{"compound": "IrSi₃P₃", "space_group": "P2₁, No. 4", "system": "193Ir Mössbauer spectrum", "method": "r2SCAN meta-GGA", "average isomer shift relative to Ir metal [mm/s]": 0.33}
{"compound": "ordered YSe₀.₇₅S₀.₂₅", "space_group": "Pm3̄m, No. 221", "method": "r2SCAN meta-GGA", "ε′(633 nm)": -6.0, "imaginary dielectric function ε_2(633 nm)": 1.9}